Calculated properties

pristine (1-102) facet of α-phase Al2O3, Cl atom (bonded to Al of the surface) of reacted SiMe3Cl (split into C3H9Si (on O) and Cl (on Al)), coverage 0.82 per nm²
functional: HSE06 ΔSCF on r2SCAN+rVV10 geometries
remark: not checked against measurements; other products may be lower
ΔBE(Cl 2p3/2) relative to gas-phase (CH3)3SiCl (Cl bonded to Si): -2.33 eV

reaction Ru(C2H5)Cp(CO)2* → RuCp(CO)2* + C2H5* on Ru(10-15) precovered with 8.9 O per nm², 1.69 nm² cell
functional: optB88-vdW//rev-vdW-DF2
remark: the same calculation in rev-vdW-DF2 missed its lab check on clean surfaces' barriers; the layer has a lower arrangement that the search missed; the program warned about an electronic state; the layer rearranges into a higher form than its reference, and a lower one may exist; the search may have missed a lower arrangement of the layer; it binds differently on the clean surface
coverage-induced shift of the transition-state energy from its clean-surface value, both relative to the gas phase: 1.39 eV

van der Waals stack of two oppositely oriented CdBr2 monolayers in the AbC AcB arrangement, sites lettered from the bottom, anions in capitals
functional: r2SCAN+rVV10
remark: not checked against measurements
VBM at Γ relative to the vacuum level above: -7.548 eV
layer 1 character of the valence-band maximum (bottom layer = 1): 47 %
layer 2 character of the valence-band maximum (bottom layer = 1): 53 %
zone-center conduction-band minimum (CBM) measured from the upper-surface vacuum level: -3.847 eV
fraction of the CBM probability density in layer 1 from the bottom: 51 %
fraction of the CBM probability density in layer 2 from the bottom: 49 %

slab model of the monoclinic ZrO2 (-111) surface (P21/c, free-standing, 6 cation layers), bare, doped with 2 In for Zr and 1 O vacancy per 44 Å² cell, dopants in the middle layers
functional: LDA on r2SCAN+rVV10 geometries
remark: not checked against measurements
doping energy per In atom, bixbyite In2O3 source and m-ZrO2 sink: 1.051 eV per In
magnitude of the dopant-induced change in the vacuum potential step across the slab: 0.12 eV